formula & space group & case & method & electron affinity [eV] \\
\hline
half-Heusler NaCdAs & - & (110) face, 18.4 Å thick film & HISS & 3.3 \\
In4PAsSb2 & P3m1 & (11-20) face, 8.8 Å thick film & DFT (PBEsol) & 3.9 \\